Calculated properties

FeAl6 (Cmcm), Ni substituting for Al (site 3 of 3), 1 in 24
functional: HSE12
density of electronic states g(E) within roughly 0.4 eV on either side of the Fermi level: 0.199 states/eV per atom